Simulation summary

Within binary-encounter-Bethe (BEB) theory on G0W0 levels//ωB97X-D3(BJ), gaseous Mg(tBu)Cl (name: (tert-butyl)chloromagnesium) (remark: this method missed its lab check) is found to have a peak total electron-impact ionization cross section of 18.5 Å².

Within LAK on r²SCAN geometries, an O atom (neighbours Ga at 1.87 Å (which has 4 O), Zn at 1.98 Å (4 O), In at 2.14 Å (5 O), Ga at 2.20 Å (5 O); 2.88 Å from the defect) at an O vacancy with one H 2.5 Å away (charge 0; as H on metal; the missing O was bonded to 3 In; the metals nearest to the vacant site are In at 2.1 Å, In at 2.1 Å, In at 2.2 Å, Zn at 2.9 Å and Ga at 3.5 Å) in a-InGaZnO4 cooled at a rate of 3 × 10¹² K/s (remark: a learned potential made the glass; it may ionize in a larger cell; this form is never the stable one in HSE06) is found to have a net s spin on the atom (in its PAW sphere) of 0.004 electrons and a net p spin on the atom (in its PAW sphere) of 0.030 electrons.

Within HSE, a C vacancy near the interface of SiO2 on the (1-100) face of 4H-SiC (d = 0.2 Å into 4H-SiC (interface 1), bonds to 1 O + 3 Si) (remark: one site in one model; the defect moves or rebonds away from this site; its rebonding leaves an atom further out short of a bond; this method missed its lab check) is found to have a transition level above valence band of 4H-SiC (+1/0) of 1.49 eV, a transition level below conduction band of 4H-SiC (+1/0) of 1.64 eV, a transition level above valence band of amorphous SiO2 (+1/0) of 3.64 eV and a transition level below conduction band of amorphous SiO2 (+1/0) of 3.83 eV.

The reaction O-Hf(OiPr)3* → O-HfH(OiPr)2* + Me2C=O (β-hydride elimination; following O-H* + Hf(OiPr)4 → O-Hf(OiPr)3* + iPrOH; the grafted Hf is bonded to one O and one OH of the surface) on α-cristobalite SiO2(101) with 4.9 single silanols per nm² (1.63 nm² cell) was studied in r²SCAN+rVV10, where its zero-point correction to the activation barrier equals -0.17 eV and its zero-point correction to the reaction energy (to the separated products) equals -0.22 eV.

Within HSE06 on r²SCAN geometries, an O atom (bonded to 3 Ga; 3.62 Å from the defect) at an O vacancy with one H 2.4 Å away (charge -1; as H on metal; the missing O was bonded to 4 Ga; the metals nearest to the vacant site are Ga at 1.2 Å, Ga at 1.5 Å, Ga at 3.2 Å, Ga at 3.4 Å and Ga at 3.4 Å) in amorphous Ga2O3 (remark: such values missed their lab check; a learned potential made the glass; metals trap two of the electrons) is found to have a quadrupole coupling C_Q of ¹⁷O of 4.49 MHz.

the gas-phase protolysis AlH(CH3)Cl + H2 → AlH2Cl + CH4 was studied in ωB97M-V//ωB97X-D3(BJ), where its Eckart tunneling factor at the highest transition state (100 °C) equals 6, its Eckart tunneling factor at the highest transition state (200 °C) equals 2.7, its Eckart tunneling factor at the highest transition state (300 °C) equals 1.9 and its Eckart tunneling factor at the highest transition state (400 °C) equals 1.6.

Within r²SCAN molecular dynamics, the recoil ejection of WF2 from the surface of surface obtained by adding 7.1 F atoms per nm² to bare W(110) (single trajectory, E_recoil = 12.25 eV, whole-group kick of WF2 (shared ligands counted) outward along the surface normal, 10 W-W + 3 F-W anchoring bonds, W depth 1.55 Å below the highest atom, 0.85 nm² cell at 0 K) is found to have a rise of the WF2 (at 16.32 fs) of 0.520 Å, a rise of the WF2 (at 33.66 fs) of 1.01 Å, a rise of the WF2 (at 54.76 fs) of 1.52 Å, a rise of the WF2 (at 79.75 fs) of 2.05 Å, a rise of the WF2 (at 108.87 fs) of 2.54 Å and a rise of the WF2 (at 141.99 fs) of 3.00 Å.

Within optB88-vdW//rev-vdW-DF2, the reaction SiH3Cl* → SiH3* + Cl* on Si-terminated IrSi(011) (axes b < a < c) precovered with 8.9 Cl per nm² (1.57 nm² cell) (remark: not checked against measurements) is found to have a reaction energy (each species adsorbed separately) of -0.25 eV.

Interstitial Ni at the Ga core of the 60° perfect dislocation in GaAs (space group F-43m) (Burgers vector 1/2⟨110⟩, line along ⟨110⟩, glide plane (111), core structure: glide set, with a 5/7 ring and a single period, one defect per 16.0 Å of line) was studied in r²SCAN, where its distance from Ni to its nearest atom (in the bulk, charge 0) equals 2.39 Å, its Löwdin charge of Ni (in the bulk, charge 0) equals 0.48 e and its relaxation volume (in the bulk, charge 0) equals 7.4 Å³.

Within GGA-PBEsol, a single W adatom on Rh(111) with a quarter monolayer of C (remark: the same calculation in r2SCAN+rVV10 missed its lab check on metal adatoms; the adatom is metastable, as it's lower once it enters or rearranges the surface; the added element's arrangement is assumed) is found to have an adsorption energy from the free atom (negative if bound) of -8.886 eV.

diffusion of the interstitial N along the coincidence interface of Al-terminated θ-CuAl2(001) with N-terminated WC-type TaN(0001) (matched at 3:15 surface cells, rotated by 15°, TaN strained by 0.1% and -3.7%) was studied in r²SCAN (remark: this method missed its lab check; an idealized interface; some host atoms leave their sites in the lowest form), where its segregation energy from the same defect in bulk CuAl2 (negative if bound) equals -0.21 eV.

Within r²SCAN, a defect pair of copper in an interstitial position and lanthanum substituting for hafnium in monoclinic HfO2 (μ_tot(q = +1) = 1 μB, μ_tot(q = 0) = 0 μB) (remark: such values missed their lab check) is found to have a relaxation energy (charge +1, from the geometry of charge 0) of 1.58 eV and a relaxation energy (charge 0, from the geometry of charge +1) of 1.33 eV.

Within ωB97M-V//ωB97X-D3(BJ), the gas-phase dissociative ionization e⁻ + NbPhCl4 → NbPhCl3 + Cl⁺ + 2 e⁻ (remark: not checked against measurements) is found to have a thermochemical threshold energy at 0 K of 15.98 eV.

Within r²SCAN ΔSCF, a Ga atom (neighbours O at 1.83, 1.91 and 2.02 Å; H at 1.55 Å; nearest metal Ga at 2.92 Å; 1.55 Å from the defect) at an O vacancy holding two H (charge 0; as two H on metals; the missing O was bonded to 3 Ga; nearest metals Ga at 1.9 Å, Ga at 2.3 Å, Ga at 2.7 Å, Ga at 3.0 Å and Ga at 3.3 Å) in indium gallium oxide (amorphous, 1 In per 2 Ga) (remark: not checked against measurements; a learned potential made the glass; includes a lasting rearrangement of the glass) is found to have a core-level Ga 2p binding-energy shift (relative to its element's mean in the defect-free film) of -0.24 eV.

Within r²SCAN, an In atom (bonded to 6 O; 3.28 Å from the defect) at an O vacancy holding two H (charge +2; as one H on metal and a hydroxyl; the missing O was bonded to 2 In and 2 Ga; nearest metals Ga at 1.7 Å, In at 2.3 Å, In at 2.4 Å, Ga at 2.6 Å and In at 3.5 Å) in amorphous In-Ga-Zn-O (In:Ga:Zn = 3:2:1) (remark: such values missed their lab check, which had only other elements; a learned potential made the glass) is found to have a quadrupole coupling C_Q of ¹¹⁵In of 216 MHz and a field-gradient asymmetry η of 0.19.

Within r²SCAN, an O atom (of a hydroxyl; neighbours Zn at 2.01 Å (which has 4 O), In at 2.21 Å (5 O), Zn at 2.23 Å (4 O); H at 0.971 Å; 0.97 Å from the defect) at interstitial H (charge +1; as a hydroxyl; nearest metals Zn at 2.4 Å, In at 2.5 Å, Zn at 2.6 Å, Ga at 2.8 Å and Zn at 3.5 Å) in amorphous In-Ga-Zn oxide (In:Ga:Zn = 1:3:2) (remark: not checked against measurements; a learned potential made the glass; without the cell's charged background, about 0.2 eV higher per unit of positive charge; with the core hole its sign may differ) is found to have an initial-state O 1s binding-energy shift (relative to its element's mean in the defect-free film) of 0.99 eV and an initial-state O 1s binding-energy shift (relative to the same atom without the defect) of 1.97 eV.

An O atom (bonded to 1 In and 2 Ga at 1.80 to 2.18 Å) in indium gallium oxide (amorphous, 1 In per 5 Ga) (non-defective cell, melt-quench realization 8) was studied in r²SCAN with semicore states (remark: such values missed their lab check; a learned potential made the glass; the sign means little, as η is near 1), where its quadrupole coupling C_Q of ¹⁷O equals 3.99 MHz.

Within r²SCAN with semicore states, an O atom (bonded to 3 Ga at 1.87 to 1.89 Å) in amorphous In-Ga-Zn-O (In:Ga:Zn = 1:4:1) (non-defective cell, melt-quench realization 5) (remark: such values missed their lab check; a learned potential made the glass) is found to have a quadrupole coupling C_Q of ¹⁷O of 5.97 MHz.

Within DD-r²SCAN + one-dimensional multiphonon theory with HSE06 coupling, nitrogen in an interstitial position in ordered Hf0.5Zr0.5O2 (space group Pc) (μ_tot(q = -1) = 0 μB, μ_tot(q = -2) = 1 μB) (remark: one charge is never the lowest (negative U); from an extrapolated curve; such values missed their lab check badly, and real capture can be far faster) is found to have a direct multiphonon capture cross-section at 300 K (electron capture at charge -1) of 9.3e-20 cm².

A defect pair of lithium substituting for magnesium and boron substituting for magnesium in B1 MgO (charge -1, spin 1/2, about Cs symmetry, nucleus: O with 6 Mg at 2.04 to 2.12 Å, 4.16 Å from the atom with the most spin, mean of 2 alike) was studied in HSE, where its isotropic ¹⁷O hyperfine coupling a equals -6.02 MHz, its axial ¹⁷O hyperfine coupling b (A∥ = a + 2b) equals -0.33 MHz, its quadrupole coupling eQVzz/h of ¹⁷O equals -0.23 MHz, its field-gradient asymmetry η equals 0.13, its net spin on the atom (in its Voronoi cell) equals 0.003 electrons and its net s spin on the atom (in its PAW sphere) equals 0.001 electrons.

A C atom (in CH3; bonded to 3 H, and to In of the surface) of the adsorbed product of the step InMe3 → InMe2* + Me* on clean (110)-oriented InP surface (adsorbed at a surface density of 0.68 × 10¹⁴ per cm²) was studied in HSE06 ΔSCF on r²SCAN+rVV10 geometries (remark: not checked against measurements; the product may have lower forms), where its core-level C 1s binding-energy shift (relative to C bonded to 3 H and In in gaseous InMe3) equals -1.57 eV.

the gas-phase dissociative electron attachment e⁻ + Cu(acac)(C2Me2) → Cu(acac)⁻ + MeC≡CMe (C2Me2: 2-butyne, acac: acetylacetonato) was studied in ωB97M-V//ωB97X-D3(BJ) (remark: not checked against measurements), where its thermochemical threshold energy at 0 K equals 1.24 eV.

the transition state in the aqueous cleavage of the Sn-O bond of SnF3-OSi(OH)3 (a cluster model of a silicate of Sn) by acid hydrolysis with H3O⁺ (3 further explicit waters, etchant at 1 mol/L, hydrolysis; at this point: Sn-O breaks) was studied in B3LYP-D4/C-PCM, where its Sn-O distance (bond to the leaving group) equals 2.659 Å and its magnitude of the imaginary frequency equals 63 cm-1.

An O atom (bonded to 2 Ga and 1 Zn; 3.11 Å from the defect) at interstitial H (charge +1; as a hydroxyl; nearest metals Ga at 2.4 Å, In at 2.5 Å, Ga at 2.5 Å, Ga at 2.8 Å and Ga at 3.0 Å) in amorphous In-Ga-Zn-O (In:Ga:Zn = 2:3:1) was studied in HSE06 on r²SCAN geometries (remark: such values missed their lab check; a learned potential made the glass; includes a lasting rearrangement of the glass), where its quadrupole coupling C_Q of ¹⁷O equals 4.04 MHz.

Within PBE0-D3(BJ)//ωB97X-D3(BJ), the gas-phase proton-transfer reaction MoO2BrI + HI → MoO2I2 + HBr (remark: the same calculation in ωB97M-V missed its lab check on transition metals' reaction enthalpies) is found to have a reaction enthalpy at 298 K of 2.1 kJ/mol.

Pd at the coincidence interface of Ru(0001) with bcc Ta(110) (one solute atom per 0.76 nm², matched at 6:5 surface cells, rotated by 19.5°, Ta strained by 0.2% and -1.8%) was studied in GGA-PBEsol (remark: the same calculation in r2SCAN missed its lab check; an idealized interface, with no sites tried inside the Ta; the conductor would break within itself first), where its Rice-Wang change in the work of separation per solute atom (negative if embrittling) (solute on the Ta fracture surface) equals -0.97 eV.

α-Ga2O3 (R-3c) with Mo/(Mo+Ga) = 3.12% (1.3×10²¹ cm⁻³) (neutral dopants arranged periodically, fixed undoped r2SCAN cell, without spin-orbit interaction) was studied in TASK on r²SCAN geometries (remark: not checked against measurements), where its share of the conduction band edge on Mo equals 0.5 % and its spin splitting of the conduction band edge (minority minus majority) equals 0.038 eV.

Molybdenum substituting for indium in bixbyite In2O3 (space group Ia-3) (charge +1, spin 1, on the In site with 6 O at a mean 2.19 Å, about C2 symmetry, nucleus: O with 1 Mo at 2.01 Å and 3 In at 2.24 to 2.30 Å, 2.01 Å from the atom with the most spin, mean of 2 alike) was studied in HSE, where its isotropic ¹⁷O hyperfine coupling a equals 1.21 MHz, its axial ¹⁷O hyperfine coupling b (A∥ = a + 2b) equals -2.78 MHz, its net spin on the atom (in its Voronoi cell) equals 0.042 electrons and its net p spin on the atom (in its PAW sphere) equals 0.003 electrons.

P on Si's site next to P on Si's site in β-Si3N4 (space group P63/m) (net spin 0 μB at charge 0 and 1 μB at charge -1) was studied in HISS (remark: it has rearranged away from the named sites; one charge is never the lowest (negative U)), where its mass-weighted displacement ΔQ between the charge states (0/-1) equals 3.01 amu^½ Å and its largest displacement of an atom between the charge states (0/-1) equals 0.44 Å.

Within HSE06 on r²SCAN geometries, a Ga atom (bonded to 4 O; 3.02 Å from the defect) at an O vacancy holding one H (charge -1; as H on metal; the missing O was bonded to 1 Ga and 3 Zn; nearest metals Zn at 1.5 Å, Ga at 1.7 Å, Zn at 2.0 Å, Zn at 2.3 Å and Ga at 3.4 Å) in amorphous In-Ga-Zn oxide (In:Ga:Zn = 1:3:6) (remark: such values missed their lab check; a learned potential made the glass; metals trap two of the electrons, and in HSE06 such forms are almost never as stable as charge +1) is found to have a quadrupole coupling C_Q of ⁷¹Ga of 13.5 MHz.

the deposition of TiAl(s) from 4 Ti(CH3)Cl3(g) and one Al(CH3)3(g) with release of 3 TiCl4(g) and 7 CH3(g) was studied in ωB97M(2) with measured sublimation enthalpies and rev-vdW-DF2's formation energy of the solid (remark: the same calculation in ωB97M-V missed its lab check), where its reaction enthalpy at 298 K equals 11.08 eV.

A defect pair of yttrium substituting for aluminum and silicon substituting for aluminum in 2H-AlN (charge-state-specific ground-state geometry) was studied in HSE (remark: not checked against measurements), where its relaxation volume (charge +1, Fermi level at the valence band top) equals 8.9 Å³, its relaxation volume (charge +1, Fermi level at the conduction band bottom) equals 15.9 Å³, its slope of the formation energy with tensile biaxial strain in the (001) plane (charge +1, Fermi level at the valence band top) equals -133 meV/%, its slope of the formation energy with tensile strain under uniaxial stress along [100] (charge +1, Fermi level at the valence band top, minimum over orientations) equals -69 meV/% and its slope of the formation energy with tensile strain under uniaxial stress along [100] (charge +1, Fermi level at the valence band top, maximum over orientations) equals -36 meV/%.